Simulation summary

Sr2AcGaO5 [I4/mcm] by r2SCAN meta-GGA -> mean atomic volume 15 Å³/atom
calcium samarium uranium phosphide (Ca3Sm2UP6) [C2/m] by r2SCAN meta-GGA -> mean atomic volume 24 Å³/atom
barium bismuth manganese selenide (Ba2BiMnSe5) [Cmc2_1] by r²SCAN+rVV10 -> mean atomic volume 30 Å³/atom
Rb4SiS4 [P42/nmc] by r²SCAN+rVV10 -> mean atomic volume 31 Å³/atom
Ba-Pt-Au-In compound Ba2Pt3AuIn4 [P-4m2] by r2SCAN meta-GGA -> mean atomic volume 25 Å³/atom
Sc-Cu compound ScCu3 [R-3m] by r2SCAN meta-GGA -> mean atomic volume 14 Å³/atom
ordered Rb0.5K0.5BaBr3 [R3] by r²SCAN+rVV10 -> mean atomic volume 42 Å³/atom
Ca2MgIr2 [Immm] by r2SCAN meta-GGA -> mean atomic volume 21 Å³/atom
MgFe3(PO4)3 [P1] by r²SCAN+U -> mean atomic volume 14 Å³/atom
Ba-Ce-Mg-Bi compound Ba2CeMg2Bi4 [C2/m] by r²SCAN+rVV10 -> mean atomic volume 35 Å³/atom
La-Ir-Cu-In compound La3Ir2CuIn3 [P-62m] by r2SCAN meta-GGA -> mean atomic volume 23 Å³/atom
Rb2TlTaO4 [I-4] by r2SCAN meta-GGA -> mean atomic volume 22 Å³/atom